Calculations on Mg2CdO3 [Cc] with DFT (r2SCAN) yield a specific heat capacity at constant volume c_V (T = 298 K) of 0.548 J g⁻¹ K⁻¹. Calculations on Ba3Bi2 [P-3m1] with r2SCAN+rVV10 yield a specific heat capacity at constant volume c_V (T = 298 K) of 0.149 J g⁻¹ K⁻¹. Calculations on Sr2MgAs2 [Cmc2_1] with r2SCAN+rVV10 yield a specific heat capacity at constant volume c_V (T = 298 K) of 0.340 J g⁻¹ K⁻¹. Calculations on NiSnF6 [R-3] with r2SCAN+U yield a specific heat capacity at constant volume c_V (T = 298 K) of 0.565 J g⁻¹ K⁻¹. Calculations on CaNbSi2O7 [C2] with DFT (r2SCAN) yield a specific heat capacity at constant volume c_V (T = 298 K) of 0.614 J g⁻¹ K⁻¹. With r2SCAN+rVV10, we obtain for C16H12MnN8 [C2/c] a specific heat capacity at constant volume c_V (T = 298 K) of 1.03 J g⁻¹ K⁻¹. With r2SCAN+U, we obtain for MgCoF6 [R-3] a specific heat capacity at constant volume c_V (T = 298 K) of 0.792 J g⁻¹ K⁻¹. Calculations on Te2O3F2 [P-1] with r2SCAN+rVV10 yield a specific heat capacity at constant volume c_V (T = 298 K) of 0.410 J g⁻¹ K⁻¹. Calculations on Sr2Fe3O3Se2 [Pbam] with DFT (r2SCAN) yield a specific heat capacity at constant volume c_V (T = 298 K) of 0.410 J g⁻¹ K⁻¹. Calculations on LiGe2N3 [Cmc2_1] with DFT (r2SCAN) yield a specific heat capacity at constant volume c_V (T = 298 K) of 0.517 J g⁻¹ K⁻¹. With r2SCAN+rVV10, we obtain for BaLaCuTe3 [Pnma] a specific heat capacity at constant volume c_V (T = 298 K) of 0.203 J g⁻¹ K⁻¹. With r2SCAN+U, we obtain for Mg31NiO32 [Pm-3m] a specific heat capacity at constant volume c_V (T = 298 K) of 0.886 J g⁻¹ K⁻¹.